First-principles data

Q: What does r2SCAN give for Pt2InSb (space group #187)?
A: The phonon contribution to the resistivity at T = 300 K along the best-conducting axis is 7.67 μΩ-cm, the electrical resistivity anisotropy ratio (max/min) is 3.09, the phonon contribution to the resistivity at 77 K (Ziman formula, r2SCAN meta-GGA) is 2.04 μΩ-cm, the phonon-limited temperature coefficient of resistivity α (r2SCAN, 300 K) is 0.345 % per K, the Drude mean free time of electrons at 300 K from the r2SCAN functional is 11.3 fs and the unscreened plasma frequency ωp from the r²SCAN functional is 6.61 eV.

Task: estimate the PBEsol result for Li2Be3Si (space group #194).
Answer: phonon contribution to the resistivity at T = 300 K along the best-conducting axis 10.72 μΩ-cm, electrical resistivity anisotropy ratio (max/min) 1.60, phonon-limited electrical resistivity at 77 K from the Ziman formula 0.52 μΩ-cm, temperature coefficient of resistivity (TCR) due to electron-phonon scattering at 300 K 0.511 % per K, electron mean free time in the Drude model at 300 K 44.8 fs and DFT-PBEsol intraband plasma frequency 2.77 eV

Q: What does r2SCAN give for YbPb2 (space group #65)?
A: The phonon contribution to the resistivity at T = 300 K along the best-conducting axis is 16.50 μΩ-cm, the electrical resistivity anisotropy ratio (max/min) is 2.67, the phonon contribution to the resistivity at 77 K (Ziman formula, r2SCAN meta-GGA) is 5.69 μΩ-cm, the phonon-limited temperature coefficient of resistivity α (r2SCAN, 300 K) is 0.337 % per K, the Drude mean free time of electrons at 300 K from the r2SCAN functional is 10.0 fs and the unscreened plasma frequency ωp from the r²SCAN functional is 4.52 eV.

Task: estimate the PBEsol result for CaPtCd (space group P-62m).
Answer: phonon contribution to the resistivity at T = 300 K along the best-conducting axis 9.71 μΩ-cm, electrical resistivity anisotropy ratio (max/min) 1.35, phonon-limited electrical resistivity at 77 K from the Ziman formula 2.08 μΩ-cm, temperature coefficient of resistivity (TCR) due to electron-phonon scattering at 300 K 0.348 % per K, electron mean free time in the Drude model at 300 K 23.2 fs and DFT-PBEsol intraband plasma frequency 4.45 eV

Q: What does PBEsol give for TcRh3 (space group #164)?
A: The phonon contribution to the resistivity at T = 300 K along the best-conducting axis is 8.32 μΩ-cm, the electrical resistivity anisotropy ratio (max/min) is 2.12, the phonon-limited electrical resistivity at 77 K from the Ziman formula is 1.18 μΩ-cm, the temperature coefficient of resistivity (TCR) due to electron-phonon scattering at 300 K is 0.376 % per K, the electron mean free time in the Drude model at 300 K is 9.6 fs and the DFT-PBEsol intraband plasma frequency is 7.10 eV.

Task: estimate the PBEsol result for YAl2Si2 (space group #164).
Answer: phonon contribution to the resistivity at T = 300 K along the best-conducting axis 10.06 μΩ-cm, electrical resistivity anisotropy ratio (max/min) 9.34, phonon-limited electrical resistivity at 77 K from the Ziman formula 1.82 μΩ-cm, temperature coefficient of resistivity (TCR) due to electron-phonon scattering at 300 K 0.39 % per K, electron mean free time in the Drude model at 300 K 15.6 fs and DFT-PBEsol intraband plasma frequency 4.68 eV

Task: estimate the r2SCAN result for Zr6RhBi2 (space group #189).
Answer: phonon contribution to the resistivity at T = 300 K along the best-conducting axis 25.70 μΩ-cm, electrical resistivity anisotropy ratio (max/min) 4.56, phonon contribution to the resistivity at 77 K (Ziman formula, r2SCAN meta-GGA) 9.74 μΩ-cm, phonon-limited temperature coefficient of resistivity α (r2SCAN, 300 K) 0.352 % per K, Drude mean free time of electrons at 300 K from the r2SCAN functional 8.4 fs and unscreened plasma frequency ωp from the r²SCAN functional 3.29 eV

Task: estimate the PBEsol result for SrAlSi (space group P-6m2).
Answer: phonon contribution to the resistivity at T = 300 K along the best-conducting axis 36.64 μΩ-cm, electrical resistivity anisotropy ratio (max/min) 2.74, phonon-limited electrical resistivity at 77 K from the Ziman formula 8.63 μΩ-cm, temperature coefficient of resistivity (TCR) due to electron-phonon scattering at 300 K 0.36 % per K, electron mean free time in the Drude model at 300 K 6.4 fs and DFT-PBEsol intraband plasma frequency 4.04 eV

Q: What does PBEsol give for La2AlSiH3 (space group #6)?
A: The phonon contribution to the resistivity at T = 300 K along the best-conducting axis is 21.49 μΩ-cm, the electrical resistivity anisotropy ratio (max/min) is 1.74, the phonon-limited electrical resistivity at 77 K from the Ziman formula is 2.40 μΩ-cm, the temperature coefficient of resistivity (TCR) due to electron-phonon scattering at 300 K is 0.448 % per K, the electron mean free time in the Drude model at 300 K is 20.4 fs and the DFT-PBEsol intraband plasma frequency is 2.93 eV.

Q: What does r2SCAN give for TiTcAs2 (space group #26)?
A: The phonon contribution to the resistivity at T = 300 K along the best-conducting axis is 91.53 μΩ-cm.

Q: What does PBEsol give for AcRhC (space group #131)?
A: The phonon contribution to the resistivity at T = 300 K along the best-conducting axis is 12.09 μΩ-cm, the electrical resistivity anisotropy ratio (max/min) is 3.58, the phonon-limited electrical resistivity at 77 K from the Ziman formula is 2.63 μΩ-cm, the temperature coefficient of resistivity (TCR) due to electron-phonon scattering at 300 K is 0.41 % per K, the electron mean free time in the Drude model at 300 K is 15.8 fs and the DFT-PBEsol intraband plasma frequency is 4.41 eV.

Task: estimate the PBEsol result for NaLaGe4 (space group #164).
Answer: phonon contribution to the resistivity at T = 300 K along the best-conducting axis 40.24 μΩ-cm, electrical resistivity anisotropy ratio (max/min) 4.13, phonon-limited electrical resistivity at 77 K from the Ziman formula 9.32 μΩ-cm, temperature coefficient of resistivity (TCR) due to electron-phonon scattering at 300 K 0.36 % per K, electron mean free time in the Drude model at 300 K 33.5 fs and DFT-PBEsol intraband plasma frequency 1.65 eV

Q: What does r2SCAN give for CaNiN (space group #123)?
A: The phonon contribution to the resistivity at T = 300 K along the best-conducting axis is 1.25 μΩ-cm, the electrical resistivity anisotropy ratio (max/min) is 24.23 and the phonon-limited temperature coefficient of resistivity α (r2SCAN, 300 K) is 0.447 % per K.

Q: What does r2SCAN give for K2Cd2PbAs (space group #99)?
A: The phonon contribution to the resistivity at T = 300 K along the best-conducting axis is 23.50 μΩ-cm, the electrical resistivity anisotropy ratio (max/min) is 22.82, the phonon contribution to the resistivity at 77 K (Ziman formula, r2SCAN meta-GGA) is 8.02 μΩ-cm, the phonon-limited temperature coefficient of resistivity α (r2SCAN, 300 K) is 0.34 % per K, the Drude mean free time of electrons at 300 K from the r2SCAN functional is 12.5 fs and the unscreened plasma frequency ωp from the r²SCAN functional is 3.36 eV.

Task: estimate the PBEsol result for LiPt3Sn2 (space group #191).
Answer: phonon contribution to the resistivity at T = 300 K along the best-conducting axis 3.62 μΩ-cm, electrical resistivity anisotropy ratio (max/min) 7.26, phonon-limited electrical resistivity at 77 K from the Ziman formula 1.72 μΩ-cm, temperature coefficient of resistivity (TCR) due to electron-phonon scattering at 300 K 0.35 % per K, electron mean free time in the Drude model at 300 K 18.5 fs and DFT-PBEsol intraband plasma frequency 5.58 eV

Q: What does PBEsol give for Nb3Re (space group #123)?
A: The phonon contribution to the resistivity at T = 300 K along the best-conducting axis is 5.14 μΩ-cm, the electrical resistivity anisotropy ratio (max/min) is 1.16, the phonon-limited electrical resistivity at 77 K from the Ziman formula is 0.66 μΩ-cm, the temperature coefficient of resistivity (TCR) due to electron-phonon scattering at 300 K is 0.38 % per K, the electron mean free time in the Drude model at 300 K is 16.0 fs and the DFT-PBEsol intraband plasma frequency is 7.52 eV.

Task: estimate the PBEsol result for BaCu2GeAs (space group #107).
Answer: phonon contribution to the resistivity at T = 300 K along the best-conducting axis 32.43 μΩ-cm, electrical resistivity anisotropy ratio (max/min) 1.14, phonon-limited electrical resistivity at 77 K from the Ziman formula 6.92 μΩ-cm, temperature coefficient of resistivity (TCR) due to electron-phonon scattering at 300 K 0.35 % per K, electron mean free time in the Drude model at 300 K 8.1 fs and DFT-PBEsol intraband plasma frequency 4.23 eV

Task: estimate the PBEsol result for WTcIr2 (space group Pmm2).
Answer: phonon contribution to the resistivity at T = 300 K along the best-conducting axis 8.28 μΩ-cm, electrical resistivity anisotropy ratio (max/min) 1.24, phonon-limited electrical resistivity at 77 K from the Ziman formula 1.11 μΩ-cm, temperature coefficient of resistivity (TCR) due to electron-phonon scattering at 300 K 0.37 % per K, electron mean free time in the Drude model at 300 K 14.7 fs and DFT-PBEsol intraband plasma frequency 6.09 eV

Q: What does r2SCAN give for CsYHg4 (space group P6/mmm)?
A: The phonon contribution to the resistivity at T = 300 K along the best-conducting axis is 65.77 μΩ-cm, the electrical resistivity anisotropy ratio (max/min) is 8.76, the phonon contribution to the resistivity at 77 K (Ziman formula, r2SCAN meta-GGA) is 21.95 μΩ-cm, the phonon-limited temperature coefficient of resistivity α (r2SCAN, 300 K) is 0.34 % per K, the Drude mean free time of electrons at 300 K from the r2SCAN functional is 5.7 fs and the unscreened plasma frequency ωp from the r²SCAN functional is 3.04 eV.

Q: What does r2SCAN give for ordered Ga0.75Al0.25 (space group #8)?
A: The phonon contribution to the resistivity at T = 300 K along the best-conducting axis is 8.26 μΩ-cm, the electrical resistivity anisotropy ratio (max/min) is 8.05, the phonon contribution to the resistivity at 77 K (Ziman formula, r2SCAN meta-GGA) is 2.78 μΩ-cm, the phonon-limited temperature coefficient of resistivity α (r2SCAN, 300 K) is 0.36 % per K, the Drude mean free time of electrons at 300 K from the r2SCAN functional is 14.4 fs and the unscreened plasma frequency ωp from the r²SCAN functional is 4.55 eV.

Task: estimate the r2SCAN result for CsCaAuHg3 (space group #156).
Answer: phonon contribution to the resistivity at T = 300 K along the best-conducting axis 36.35 μΩ-cm, electrical resistivity anisotropy ratio (max/min) 5.43, phonon contribution to the resistivity at 77 K (Ziman formula, r2SCAN meta-GGA) 11.94 μΩ-cm, phonon-limited temperature coefficient of resistivity α (r2SCAN, 300 K) 0.34 % per K, Drude mean free time of electrons at 300 K from the r2SCAN functional 6.7 fs and unscreened plasma frequency ωp from the r²SCAN functional 3.82 eV

Q: What does PBEsol give for LuCu2Si2 (space group #139)?
A: The phonon contribution to the resistivity at T = 300 K along the best-conducting axis is 9.23 μΩ-cm, the electrical resistivity anisotropy ratio (max/min) is 1.09, the phonon-limited electrical resistivity at 77 K from the Ziman formula is 1.34 μΩ-cm, the temperature coefficient of resistivity (TCR) due to electron-phonon scattering at 300 K is 0.38 % per K, the electron mean free time in the Drude model at 300 K is 21.5 fs and the DFT-PBEsol intraband plasma frequency is 4.90 eV.

Q: What does PBEsol give for RhIr3Al4 (space group #123)?
A: The phonon contribution to the resistivity at T = 300 K along the best-conducting axis is 4.16 μΩ-cm, the electrical resistivity anisotropy ratio (max/min) is 1.12 and the ρ(300 K) for 8 nm × 8 nm wire is 33.8 μΩ-cm.

Q: What does r2SCAN give for YNi2P2 (space group #139)?
A: The phonon contribution to the resistivity at T = 300 K along the best-conducting axis is 13.40 μΩ-cm, the electrical resistivity anisotropy ratio (max/min) is 1.54, the phonon contribution to the resistivity at 77 K (Ziman formula, r2SCAN meta-GGA) is 2.21 μΩ-cm, the phonon-limited temperature coefficient of resistivity α (r2SCAN, 300 K) is 0.38 % per K, the Drude mean free time of electrons at 300 K from the r2SCAN functional is 15.6 fs and the unscreened plasma frequency ωp from the r²SCAN functional is 4.23 eV.

Task: estimate the PBEsol result for HfSiSe (space group #129).
Answer: phonon contribution to the resistivity at T = 300 K along the best-conducting axis 13.75 μΩ-cm, electrical resistivity anisotropy ratio (max/min) 3.31 and ρ(300 K) for 8 nm × 8 nm wire 53.8 μΩ-cm

Q: What does PBEsol give for Ti3GaB2 (space group #160)?
A: The phonon contribution to the resistivity at T = 300 K along the best-conducting axis is 43.55 μΩ-cm, the electrical resistivity anisotropy ratio (max/min) is 4.58, the phonon-limited electrical resistivity at 77 K from the Ziman formula is 8.59 μΩ-cm, the temperature coefficient of resistivity (TCR) due to electron-phonon scattering at 300 K is 0.38 % per K, the electron mean free time in the Drude model at 300 K is 8.1 fs and the DFT-PBEsol intraband plasma frequency is 3.21 eV.

Q: What does PBEsol give for Zr3CON (space group #44)?
A: The phonon contribution to the resistivity at T = 300 K along the best-conducting axis is 11.68 μΩ-cm, the electrical resistivity anisotropy ratio (max/min) is 2.31 and the ρ(300 K) for 8 nm × 8 nm wire is 17.7 μΩ-cm.

Q: What does PBEsol give for ThB2C (space group #51)?
A: The phonon contribution to the resistivity at T = 300 K along the best-conducting axis is 12.79 μΩ-cm, the electrical resistivity anisotropy ratio (max/min) is 1.46, the phonon-limited electrical resistivity at 77 K from the Ziman formula is 1.14 μΩ-cm, the temperature coefficient of resistivity (TCR) due to electron-phonon scattering at 300 K is 0.497 % per K, the electron mean free time in the Drude model at 300 K is 22.2 fs and the DFT-PBEsol intraband plasma frequency is 3.74 eV.

Q: What does r2SCAN give for Ti3B2C2 (space group #166)?
A: The phonon contribution to the resistivity at T = 300 K along the best-conducting axis is 8.97 μΩ-cm, the electrical resistivity anisotropy ratio (max/min) is 1.03, the phonon contribution to the resistivity at 77 K (Ziman formula, r2SCAN meta-GGA) is 0.26 μΩ-cm, the phonon-limited temperature coefficient of resistivity α (r2SCAN, 300 K) is 0.558 % per K, the Drude mean free time of electrons at 300 K from the r2SCAN functional is 36.6 fs and the unscreened plasma frequency ωp from the r²SCAN functional is 3.82 eV.

Q: What does PBEsol give for LuMnFe2Be2 (space group #65)?
A: The phonon contribution to the resistivity at T = 300 K along the best-conducting axis is 22.93 μΩ-cm, the average transport spin polarization P (phonon scattering only) is 24 %, the magnitude of the mean spin polarization P of the phonon-limited conductivity is 24 % and the largest phonon-limited transport spin polarisation along any direction is 75 %.

Task: estimate the PBEsol result for β-ZrSi.
Answer: phonon contribution to the resistivity at T = 300 K along the best-conducting axis 10.87 μΩ-cm, electrical resistivity anisotropy ratio (max/min) 1.24 and ρ(300 K) for 8 nm × 8 nm wire 33.2 μΩ-cm

Task: estimate the PBEsol result for Nb2AsP (space group P-6m2).
Answer: phonon contribution to the resistivity at T = 300 K along the best-conducting axis 13.46 μΩ-cm, electrical resistivity anisotropy ratio (max/min) 2.72, phonon-limited electrical resistivity at 77 K from the Ziman formula 2.26 μΩ-cm, temperature coefficient of resistivity (TCR) due to electron-phonon scattering at 300 K 0.40 % per K, electron mean free time in the Drude model at 300 K 49.1 fs and DFT-PBEsol intraband plasma frequency 2.07 eV